the reaction 1/2 [Cu(Me-amd)]2(g) + 1/2 Al(CH3)3(g) → Cu(s) + 1/2 Al(Me-amd)(CH3)2(g) + 1/2 HMe-amd(g) + 1/4 C2H4(g) (HMe-amd: N,N'-dimethylacetamidine, Me-amd: N,N'-dimethylacetamidinate) was studied in r2SCAN+rVV10//rev-vdW-DF2 (remark: this method missed its lab check, putting depositions too far uphill), where its electronic energy of reaction equals -1.26 eV, its reaction Gibbs energy at 200 °C with all gaseous species at partial pressures of 1 bar equals -1.46 eV, its reaction Gibbs energy at 300 °C with all gaseous species at partial pressures of 1 bar equals -1.50 eV and its reaction Gibbs energy at 400 °C with all gaseous species at partial pressures of 1 bar equals -1.55 eV.

Within rev-vdW-DF2 with HSE06 band edges, calcium-site potassium in cubic CaF2 (space group Fm-3m, No. 225) (Δμ_i = 0 for all elements, relative to the elemental phases) (remark: not checked against measurements) is found to have a ΔH_f (E_F = E_VBM + E_g/2) of 4.15 eV and a most stable charge state with the Fermi level at midgap of -1 e.

Ge–Ge bond oxidation in GeH2(OH)-GeH3 (a germanium cluster model) by H2SO5 in aqueous solution (3 extra explicit H2O, preassociated etchant at 1 mol/L, multistep oxidation) was studied in ωB97M-V/C-PCM//B3LYP-D4 (remark: this method missed its lab check; the change with temperature is unreliable; B3LYP-D4 and ωB97M-V disagree, so the saddle may be misplaced; probably too high, as this functional overestimates saddles with a long O-O bond; ωB97M-V's barriers for Ge and SiGe are far above those from measured etch rates), where its per-bond log10 TST rate (rate in s⁻¹) for 1 M preassociated etchant at T = 80 °C equals -7.9 and its per-bond log10 TST rate (rate in s⁻¹) for 1 M preassociated etchant at T = 130 °C equals -6.3.

Within r2SCAN+rVV10, a 4-atom Zn cluster on monolayer 1T-PtSe2 (unreacted with the surface) (remark: this method missed its lab check; the flat form isn't level) is found to have a heaped or upright minus flat-lying energy difference of 0.08 eV.

An O atom (bonded to 4 In; 3.91 Å from the defect) at interstitial H (charge -1; as a hydroxyl; nearest metals In at 2.5 Å, In at 2.5 Å, Zn at 2.5 Å, In at 2.8 Å and In at 3.0 Å) in amorphous phase of In-Ga-Zn-O with 4:1:1 cation stoichiometry was studied in HSE06 on r2SCAN geometries (remark: such values missed their lab check; a learned potential made the glass; metals trap two of the electrons, and in HSE06 such forms are almost never as stable as charge +1; includes a lasting rearrangement of the glass), where its ¹⁷O quadrupole coupling C_Q (eQV_zz/h) equals 2.15 MHz.

Within r2SCAN-D4//ωB97X-D3(BJ), the gas-phase ligand exchange Co(acac)2 + SiH(CH3)3 → CoH(acac) + Si(CH3)3(OC(CH3)(CHC(CH3)(O))) (acac: acetylacetonate) (remark: not checked against measurements) is found to have a ΔH_rxn at 298 K of 143.7 kJ/mol.

orthorhombic Mo2C (space group Pbcn, No. 60) (uniaxial tension along [001] in the ζ-Fe2N-type cell (a < c < b), remaining stress components fully relaxed) was studied in r2SCAN meta-GGA, where its strain perpendicular to both the pulling direction and [100] at 1% axial extension equals -0.2 %, its strain perpendicular to both the pulling direction and [100] at 2.5% axial extension equals -0.4 %, its strain perpendicular to both the pulling direction and [100] at 5% axial extension equals -0.9 %, its strain perpendicular to both the pulling direction and [100] at 7.5% axial extension equals -1.4 %, its strain perpendicular to both the pulling direction and [100] at 10% axial extension equals -2.0 % and its strain perpendicular to both the pulling direction and [100] at 12.5% axial extension equals -2.6 %.

Within rev-vdW-DF2, the reaction CH3* → CH2* + H* on Al-terminated γ-TiAl(110) precovered with 10.2 CH3 per nm² (surface cell area 1.37 nm²) (remark: the layer has a lower arrangement that the search missed; the surface itself rearranges; counts from the reactant's rearranged layer; the top may be too high, as its layer is in a higher form than the reactant's; may include a further rebuilding of the surface) is found to have a length of the breaking C-H bond in the transition state of 1.60 angstrom, an imaginary frequency of the transition state (magnitude, rigid slab) of 898 cm⁻¹, a Bader charge on the adsorbate in the transition state (net) of -1.60 e and a zero-point energy contribution to the forward activation barrier of -0.18 eV.

MoCl5 adsorbed on single-layer WSe2 without a substrate (intact molecule, surface coverage 0.66 nm^-2) was studied in HSE06-D3//r2SCAN+rVV10 (remark: not checked against measurements; the program warned about an electronic state; the gap nearly closes, so it's sensitive to the cell and method), where its binding energy to the surface (negative if bound) equals -0.88 eV.

Within r2SCAN meta-GGA, helium trapped by the silicon vacancy in cubic Ni3Si (space group Pm-3m, No. 221) (He adjacent to 12 Ni) is found to have a nearest He–Ni separation of 2.51 angstrom and a distance from He to the nearest ideal Si lattice site (vacant) of 0.00 angstrom.

Within RPBE//r2SCAN+rVV10, the reaction SiH3(g) + Cl* → SiH3Cl(g) (abstraction by a radical) at a surface Ge atom on Ge(110)-Cl surface (1.36 nm² surface cell) (remark: r2SCAN+rVV10 missed its lab check on barriers; includes the strain of a crowded layer; no saddle was found) is found to have an overall energy barrier including desorption (largest rise from any state to a later one) of 0.00 eV.

Within optB88-vdW//rev-vdW-DF2, C2H4(a) → CH2CH(a) + H(a) on HfN(100)-Hf/N (remark: not checked against measurements) is found to have an energy of reaction with all species adsorbed separately of 0.22 eV.

Within r2SCAN+rVV10, the Pt(111)/wz-Al0.67Sc0.33N(0001)/Pt(111) heterostructure under short-circuit conditions (8 cation planes thick, ordered alloy with zigzag chains of the rarer cation, fcc Pt strained to fit the film, abrupt single-domain model, with Ti in place of the metal of the electrode's first plane at its top interface, polarized toward the top interface, planes counted from the interface that the polarization points away from) (remark: not checked against measurements; an electrode reconstructed) is found to have a layer-resolved density of states at E_F for cation layer 1 of 0.020 per eV per cation, a layer-resolved density of states at E_F for cation layer 2 of 0.0041 per eV per cation, a layer-resolved density of states at E_F for cation layer 3 of 0.00041 per eV per cation, a layer-resolved density of states at E_F for cation layer 4 of 0.00010 per eV per cation, a layer-resolved density of states at E_F for cation layer 5 of 0.00014 per eV per cation and a layer-resolved density of states at E_F for cation layer 6 of 0.00073 per eV per cation.

An O atom (bonded to 1 Al at 1.77 Å, 1 Zn at 1.94 Å and 1 In at 2.14 Å; 2.5 Å from the defect's centre; 1.8 Å into the amorphous InGa3Zn2O8 from the interface) at N on O's site with added H (charge 0; 1.0 Å into the amorphous InGa3Zn2O8 from the interface) in a stack of Al2O3 on InGa3Zn2O8 (both amorphous) was studied in PBEsol ΔSCF on HSE06 geometries (remark: atoms' shifts narrowly missed their lab check; one small model of the interface), where its ΔE_B(O 1s) relative to the same atom in the defect-free system equals 0.03 eV, its initial-state term of ΔE_B(O 1s) relative to the same atom in the defect-free model equals 0.07 eV and its final-state (screening) contribution to the O 1s binding energy shift relative to the same atom in the defect-free structure equals -0.04 eV.

A Zn atom (bonded to 4 O; 3.89 Å from the defect) at interstitial H (charge -1; as a hydroxyl; nearest metals Zn at 2.4 Å, Zn at 2.4 Å, Zn at 2.7 Å, Zn at 2.8 Å and Zn at 2.9 Å) in amorphous indium zinc oxide with an atomic In:Zn ratio of 1:3 was studied in r2SCAN meta-GGA (remark: such values missed their lab check; a learned potential made the glass; it may ionize in a larger cell; metals trap two of the electrons, and in HSE06 such forms are almost never as stable as charge +1; includes a lasting rearrangement of the glass), where its ⁶⁷Zn C_Q equals 22.9 MHz and its asymmetry parameter η of the electric field gradient tensor equals 0.77.

Within DD-RSH-CAM, titanium-site ruthenium in rhombohedral BaTiO3 is found to have a nearest-neighbour Ru–O distance, charge state 0 of 1.86 angstrom, a magnitude of the Ru displacement from its lattice site for defect charge 0 of 0.16 angstrom, a nearest-neighbour Ru–O distance, charge state -1 of 2.03 angstrom, a magnitude of the Ru displacement from its lattice site for defect charge -1 of 0.29 angstrom, a nearest-neighbour Ru–O distance, charge state -2 of 2.14 angstrom and a magnitude of the Ru displacement from its lattice site for defect charge -2 of 0.16 angstrom.